Compound; Symmetry; Method; Remark; Result
NaHoWO8Se; I-4, #82; HSE; 4f levels left out; calculated band-gap energy 6.0 eV
Cs3RbAg2Sb2; Pm; r²SCAN+rVV10; -; "Bader volume averaged over Cs sites 40.6 Å^3; Bader volume averaged over Rb sites 31.8 Å^3; Bader volume averaged over Ag sites 33.3 Å^3; Bader volume averaged over Sb sites 49.5 Å^3"
TiBiBO5; C2/c, #15; r²SCAN; -; r2SCAN-calculated gap in the absence of spin-orbit effects 2.31 eV
C4H8BNaO4; C2/c, #15; r²SCAN+rVV10 shifted to the HSE06 gap; -; "direct absorption onset at α = 1 μm⁻¹ 7.08 eV; calculated absorption onset energy minus bandgap 0.91 eV; direct absorption onset at α = 10 μm⁻¹ 8.06 eV; optical absorption coefficient for vertical transitions at a wavelength of 589 nm 0.00 per μm; ideal solar conversion efficiency of a 0.5 micron thick PV cell without phonon-assisted absorption 0.0 %"
SnCoFeTa; F-43m, #216; r²SCAN; -; "ε1 at 633 nm 26; ε2 at 633 nm 31"
Nb3Ra2FrO10; P4/mmm, #123; r²SCAN; -; "electric field gradient Vzz at Fr 3.07 ×10²¹ V/m²; quadrupole asymmetry parameter for francium 0.00; electric field gradient Vzz at Ra 4.57 ×10²¹ V/m²; quadrupole asymmetry parameter for radium 0.00"
BiY2CaO6; R3, #146; r²SCAN; -; "Bi quadrupolar coupling magnitude 29.1 MHz; highest Bi NQR frequency 4.85 MHz"
CoYB2; Pnma, #62; r²SCAN; -; "electric field gradient Vzz at Y -4.77 ×10²¹ V/m²; quadrupole asymmetry parameter for yttrium 0.81; electric field gradient Vzz at Co -3.84 ×10²¹ V/m²; quadrupole asymmetry parameter for cobalt 0.96; Co quadrupolar coupling magnitude 39.0 MHz; highest Co NQR frequency 7.52 MHz"